Calculated properties

formula & space group & system & method & remark & result \\
\hline
MoW/a-HfSiO4 interface & - & - & r²SCAN with HSE06 band edges & a learned potential made the glass; doubtful & hole barrier height 4.49 eV \\
monolayer PbI2 on Mo(110) & - & - & r²SCAN+rVV10 & the sheet didn't stay whole & work per unit area to rigidly separate the interface 2.17 J m-2; interface distance d 2.51 Å; contact work function 4.60 eV; change in vacuum level upon adsorption of the 2D material 0.0221 eV \\
Pa-3 RuTe2(110) on P-3m1 HfSe2(0001), fit 2 & - & - & r²SCAN+rVV10 & - & interface separation energy 0.209 J m-2; shortest interatomic distance across the interface 3.02 Å; potential step due to the interface dipole -0.296 eV \\
Ag(111)/Sr2Sn(001) stack, fit 4 & - & - & r²SCAN+rVV10 with HSE06 band edges & this method failed a lab check: a barrier's change between two metals on one substrate & electron barrier height 0.363 eV; hole barrier height 0.165 eV \\
Al(100)/ZnGa2Te4(100) interface & - & - & r²SCAN+rVV10 & this method failed a lab check: work of separation & interface separation energy 0.456 J m-2 \\
Sr2Nb5O9(001)/CaF2(110) interface & - & - & r²SCAN+rVV10 & this method failed a lab check: work of separation & interface separation energy 0.838 J m-2 \\
AgAuF4(100)/SrBi2Ta2O9(100) interface & - & - & r²SCAN+rVV10 & - & shortest interatomic distance across the interface 2.37 Å; potential step due to the interface dipole -0.0714 eV \\
YSb(100)/BaAgP(10-10) stack & - & - & r²SCAN+rVV10 with HSE06 band edges & this method failed a lab check: a barrier's change between two metals on one substrate & electron barrier height 0.808 eV; hole barrier height -0.0732 eV \\
Im-3m Na(100) on P63/mcm Zr5Ge3(10-10) & - & - & r²SCAN+rVV10 & - & interface separation energy 1.16 J m-2; shortest interatomic distance across the interface 2.91 Å; work function of Na minus that of Zr5Ge3 -0.964 eV \\
GaAs/In0.375Ga0.625P on GaAs(001) & - & - & HSE06 + SOC & - & electron barrier from GaAs into In0.375Ga0.625P 0.225 eV; hole barrier from GaAs into In0.375Ga0.625P 0.422 eV; calculated band gap Eg of GaAs 1.30 eV; calculated band gap Eg of In0.375Ga0.625P 1.95 eV \\
Pb3Ba/a-Al2O3 interface & - & - & DFT (r2SCAN) & a learned potential made the glass & vacuum WF of the gate electrode with the dielectric removed 2.27 eV; unrelaxed Wad 1.13 J m-2 \\
P21/m ZrSe3(001) on P42/mnm TiO2(100) & - & - & r²SCAN+rVV10 & - & interface separation energy 0.239 J m-2; shortest interatomic distance across the interface 3.05 Å; potential step due to the interface dipole -0.308 eV \\
P4/nmm BiOBr(001) on Pm-3m SrTiO3(100), fit 2 & - & - & r²SCAN+rVV10 & - & interface separation energy 0.326 J m-2; shortest interatomic distance across the interface 3.13 Å \\
C2221 Y3TaO7(100) on F-43m ScNiSb(110) & - & - & r²SCAN+rVV10 & - & interface separation energy 1.31 J m-2; shortest interatomic distance across the interface 1.94 Å; potential step due to the interface dipole -2.16 eV \\
HfSe2 monolayer/Ag(111) & - & - & r²SCAN+rVV10 & - & work per unit area to rigidly separate the interface 0.727 J m-2; interface distance d 2.67 Å; contact work function 4.53 eV; change in vacuum level upon adsorption of the 2D material 0.281 eV \\
bilayer with WTe2 on top of WSi2N4 & - & - & r²SCAN+rVV10 with HSE06 band edges & this method failed a lab check: barrier for holes & hole barrier from WSi2N4 into WTe2 -1.02 eV \\
I4/mmm Tb2O2Te(101) on Fm-3m BaO(100) & - & - & r²SCAN+rVV10 with HSE06 band edges & 4f levels left out & hole barrier from Tb2O2Te into BaO 1.59 eV; electron barrier from BaO into Tb2O2Te 0.126 eV \\
Cu2CdSiTe4(001)/cubic C(100) interface & - & - & r²SCAN+rVV10 & - & shortest interatomic distance across the interface 1.93 Å \\
Ti6AlGe & P-6m2, no. 187 & - & DFT (r2SCAN) & - & average volume per atom 16.2 Å³/atom \\
InGaN2(010) [wurtzite (10-10)]/Ta3N5(110) interface & - & - & r²SCAN+rVV10 & - & interface separation energy 2.46 J m-2; shortest interatomic distance across the interface 2.11 Å; potential step due to the interface dipole -0.791 eV \\
La3Ga8 & Immm, no. 71 & (010) surface & DFT (r2SCAN) & - & surface energy σ 1.14 J m-2 \\
NaBiF4 & P4/mmm & - & DFT (r2SCAN) & - & net magnetic moment μ 0.00 μB per atom \\
Ni3S2(01-12)/BaZnO2(10-12) interface, fit 2 & - & - & r²SCAN+rVV10 & this method failed a lab check: work of separation & interface separation energy 1.16 J m-2 \\
F-43m SiGe(110) on P-3m1 BaMg2P2(0001), fit 2 & - & - & r²SCAN+rVV10 with HSE06 band edges & - & hole barrier from SiGe into BaMg2P2 0.659 eV; electron barrier from BaMg2P2 into SiGe -0.0898 eV \\
Fm-3m HfC(100) on Pca21 HfO2(100) & - & - & r²SCAN+rVV10 & - & shortest interatomic distance across the interface 2.09 Å; potential step due to the interface dipole -1.28 eV \\
AuGa2/InAlAs2(001) interface & - & - & DFT (r2SCAN) & - & interface energy E_int 0.530 J m-2 \\
YMg(100)/cubic TaN(100) interface & - & - & r²SCAN+rVV10 & - & interface separation energy 2.39 J m-2; shortest interatomic distance across the interface 2.23 Å; work function of YMg minus that of TaN -0.0703 eV \\
Zr(10-10)/Zr3GeO8(001) stack & - & - & r²SCAN+rVV10 with HSE06 band edges & this method failed a lab check: a barrier's change between two metals on one substrate & electron barrier height 1.35 eV; hole barrier height 4.36 eV \\
Zn(0001)/Hf-terminated SrHfO3(101) interface & - & - & r²SCAN+rVV10 with HSE06 band edges & - & electron barrier height 2.53 eV \\
B2AsP & I-42d & - & hybrid DFT (HSE06) & - & calculated bandgap energy 1.86 eV \\
LaY2Au3 & Cmmm & - & DFT (r2SCAN) & - & average volume per atom 24.3 Å³/atom \\
Ge0.125Si0.875/Ge0.28125Si0.71875, coherently strained to (110)-oriented Si0.25Ge0.75 & - & - & HSE06 + SOC & - & electron barrier from Ge0.125Si0.875 into Ge0.28125Si0.71875 0.0979 eV; hole barrier from Ge0.125Si0.875 into Ge0.28125Si0.71875 -0.0766 eV; calculated band gap Eg of Ge0.125Si0.875 0.901 eV; calculated band gap Eg of Ge0.28125Si0.71875 0.923 eV \\